Compound & Symmetry & Case & Functional & Remark & Result & lab value \\
\hline
AgBiO₂ & Pmc2₁, no. 26 & - & LDA & doubtful: it relaxed to a cell whose proportions differ from the given one's by over 8% & heat of formation -0.70 eV atom⁻¹ & - \\
AlGaSe2Te & R3m & - & PET-OMat-S (machine-learned potential) & doubtful: it includes the strain energy of another functional's geometry & heat of formation -0.46 eV atom⁻¹ & - \\
Mn₂RuCoGe₂ & P-6m2, no. 187 & - & GGA-PBEsol & - & heat of formation -0.15 eV atom⁻¹ & - \\
LiFeHf₂O₆ & Amm2, no. 38 & - & CHGNet 0.3.0 (machine-learned potential) & not the ground state & lowest q = 0 optical phonon frequency ν_opt (minus sign if imaginary) -201.3 cm⁻¹ & - \\
Hg2InVAs4 & I-4 & - & PET-OMAD-S (machine-learned potential) & - & heat of formation 0.09 eV atom⁻¹ & - \\
BaPbSn₂O₆ & I4mm, no. 107 & - & GGA-PBEsol & - & heat of formation -1.90 eV atom⁻¹ & - \\
PdSTe & P3m1, no. 156 & - & LDA & - & volume 19.4 A^3/atom & - \\
PbF₂ & P4₂/mnm, no. 136 & - & GGA-PBEsol & - & heat of formation -2.31 eV atom⁻¹ & PbF2 (orthorhombic, Pnma): formation enthalpy = -677 kJ/mol \\
RbCOF3 & P21/c & - & GGA-PBEsol & - & heat of formation -2.07 eV atom⁻¹ & - \\
ZnSiSe₃ & Cm, no. 8 & pressurized to 2 GPa & HSE06@PBE & - & calculated Eg^dir 1.195 eV & - \\
HgCd3S4 & P3m1 & on the lattice of HgZn3S4 & HSE06@PBE & - & calculated Eg^dir 1.799 eV & - \\
SnSi₅C₆ & P31m, no. 157 & - & PET-OMat-S (machine-learned potential) & without LO-TO splitting & highest-frequency Γ mode without LO–TO splitting 847 cm⁻¹ & - \\
GeSe & - & sheet & HSE03 & - & calculated Eg^dir 1.188 eV & - \\
NiPdRh₄S₈ & F-43m, no. 216 & biaxially strained by -2.4% in the (001) plane & PET-OMat-S (machine-learned potential) & - & volume 16.6 A^3/atom & - \\
Pb3ZrTi2O9 & Pmm2 & - & GGA-PBEsol & - & heat of formation -2.46 eV atom⁻¹ & - \\
θ-TaN & P-6m2 & +2.4% biaxial strain in the (0001) plane & r²SCAN & - & D(EF) 0.030 states/eV per atom; E_strained − E_unstrained 30.77 meV/atom; mean in-plane stress (negative in compression) 18.25 GPa & - \\
Cd2ZnS3 & I-4m2 & - & LDA & - & hole eff. mass (directional harmonic avg.) 0.308 m0 & - \\
Cs₄AgF₅ & C2/m, no. 12 & - & GGA-PBE & - & calculated Eg^dir 3.553 eV & - \\
Ba₂TiSnO₆ & Fm-3m, no. 225 & biaxially strained by +1.5% in the (110) plane & GGA-PBE & - & volume 14.1 A^3/atom & - \\
V₃AlC₂ & P6₃/mmc, no. 194 & - & rSCAN & doubtful: it includes the strain energy of another functional's geometry & heat of formation -0.66 eV atom⁻¹ & - \\
ordered GeS₀.₂₅Se₀.₂₅Te₀.₅ & Pm, no. 6 & biaxially strained by -1.6% in the (001) plane & HSE & - & calculated VBM–CBM gap 0.51 eV & - \\
MnZn₃ & P4/mmm, no. 123 & biaxially strained by +0.75% in the (100) plane & revPBE & - & magnetization M 0.00 μ_B/atom & - \\
Hf₂NiCu & Amm2, no. 38 & - & revTPSS & - & density of states within about 0.2 eV of the Fermi energy 0.980 states/eV per atom; average Fermi velocity 2.195 10⁵ m/s & - \\
ordered Sn₀.₁Ge₀.₉ & Imm2, no. 44 & - & GGA-PBEsol & - & volume 24.0 A^3/atom & - \\
AgLiO & Cmme, no. 67 & - & GGA-PBEsol & - & volumetric mass density 5.040 g/cm³; ⟨dNN⟩ 1.881 Å; lattice constant a 6.112 Å; unit-cell edge length b 6.127 Å; cell length c 4.603 Å; avg. NN distance at the Li site (2 neighbors) 1.802 Å & - \\
TaPbS₂ & P6₃/mmc, no. 194 & - & GGA-PBEsol & doubtful & density of states within about 0.2 eV of the Fermi energy 0.342 states/eV per atom & - \\
Al₂CS & R3m, no. 160 & biaxially strained by -3.6% in the (0001) plane & GGA-PBE & - & lowest q = 0 optical phonon frequency ν_opt (minus sign if imaginary) 139.3 cm⁻¹; direction-averaged optical dielectric constant 7.027 & - \\
InGaAs2 & P3m1 & -3% biaxial strain in the (10-10) plane & GGA-PBE & - & E_strained − E_unstrained 17.81 meV/atom; mean in-plane stress (negative in compression) -3.595 GPa & - \\
monoclinic Cr₃Te₄ & - & biaxially strained by -2% in the (010) plane & GGA-PBE & - & volume 24.1 A^3/atom & - \\
AlB₃N₃Sb & Pmm2, no. 25 & - & vdW-DF-C09 & - & heat of formation -0.26 eV atom⁻¹ & - \\
Ir₃Si & Pm-3m, no. 221 & same cell size and shape as Ni₃Si & r²SCAN & - & density of states within about 0.2 eV of the Fermi energy 0.642 states/eV per atom & - \\
LiH & Fm-3m & -2% biaxial strain in the (001) plane & rev-vdW-DF2 & - & E_strained − E_unstrained 2.420 meV/atom; mean in-plane stress (negative in compression) -2.044 GPa & - \\